Simulation summary

hexagonal In2GaAlO6 (P-6m2) by HSEsol -> calculated VBM–CBM gap 3.4 eV
tetragonal AlNbO4 (P-4m2) by MS2 -> calculated VBM–CBM gap 2.4 eV